r²SCAN+rVV10 predicts that the (011) surface of Ag2HgGeSeS3 [P1] has a surface formation energy of 0.45 J m⁻².
GGA-PBEsol predicts that rhombohedral Ca3Pd2 (10-11) [R-3] has a surface formation energy of 0.71 J m⁻².
r²SCAN+rVV10 predicts that scheelite-type BiF4Li (112) has a surface formation energy of 0.57 J m⁻².
r2SCAN meta-GGA predicts that the (010) surface of Sc3Co2Si3 [Cmcm] has a surface formation energy of 1.36 J m⁻².
r²SCAN+rVV10 gives the (10-12) surface of Sc4InN3 [P63/mmc] a surface formation energy of 1.89 J m⁻².
r²SCAN+rVV10 gives orthorhombic GdSb2 (112) [Cmce] a surface formation energy of 0.82 J m⁻².
r2SCAN meta-GGA predicts that the (31-1) surface of Sc3MoN4 [C2/m] has a surface formation energy of 1.36 J m⁻².
r2SCAN meta-GGA predicts that monoclinic NbTa6W3 (10-2) [P21/m] has a surface formation energy of 2.81 J m⁻².
r²SCAN+rVV10 predicts that double perovskite Ba2MgO6Te (111) (remark: may be polar) has a surface formation energy of 2.04 J m⁻².
r²SCAN+rVV10 gives the (001) surface of Cu16Cd8Sn7RuTe16S16 [Fmm2] a surface formation energy of 0.49 J m⁻².
r2SCAN meta-GGA gives triclinic C16CrO48Ti7 (01-1) [P-1] a surface formation energy of 0.79 J m⁻².
r2SCAN meta-GGA predicts that triclinic LaNbO6Te (1-10) [P-1] has a surface formation energy of 0.71 J m⁻².
r²SCAN+rVV10 predicts that monoclinic Hf2Se3 (001) [Cc] has a surface formation energy of 0.89 J m⁻².
r2SCAN meta-GGA predicts that monoclinic C3Ta5Ti (001) [C2/m] has a surface formation energy of 2.92 J m⁻².
r2SCAN meta-GGA gives the (10-1) surface of Mn5Al [P2/m] (remark: perhaps lowered by a distortion) a surface formation energy of 1.79 J m⁻².
r2SCAN meta-GGA gives hexagonal AgSbSr (11-24) [P63/mmc] a surface formation energy of 0.67 J m⁻².
r2SCAN meta-GGA gives the (001) surface of Tl2Cu2SnS4 [Ibam] a surface formation energy of 0.16 J m⁻².
RPBE predicts that tetragonal GePd8 (301) [I4/mmm] has a surface formation energy of 0.99 J m⁻².
r2SCAN meta-GGA predicts that cubic Al12Si (110) [Im-3] has a surface formation energy of 0.85 J m⁻².
r²SCAN+rVV10 predicts that hexagonal Ga3Ta2Zr3 (10-10) [P63/mcm] has a surface formation energy of 2.34 J m⁻².
r2SCAN meta-GGA gives MnP-type PdSn (102) a surface formation energy of 1.06 J m⁻².
r2SCAN meta-GGA gives orthorhombic BMoTa (010) [Cmcm] a surface formation energy of 3.84 J m⁻².
r2SCAN meta-GGA gives cubic LuPd3 (111) [Pm-3m] a surface formation energy of 1.58 J m⁻².
r2SCAN meta-GGA gives tetragonal Ag6Li3Mg (001) [P4mm] a surface formation energy of 0.81 J m⁻².